Q: What does PBEsol + transition-state theory with r²SCAN vibrations give for the Si vacancy in the terminating Si layer of C11b MoSi2(112) (top atoms shifted to the lowest form found in the cut's own cell) (remark: the same calculation in r2SCAN missed its lab check on pure metals' adatoms; may depend on the cell's size; this form of the face wouldn't be stable in equilibrium; may not be converged with the cell's size)?
A: The log10 of the surface mass-transport diffusivity δD in cm³/s at 100 °C (along [11-1], stoichiometric crystal) is -35.3, the log10 of the surface mass-transport diffusivity δD in cm³/s at 300 °C (along [11-1], stoichiometric crystal) is -26.1 and the log10 of the surface mass-transport diffusivity δD in cm³/s at 400 °C (along [11-1], stoichiometric crystal) is -23.5.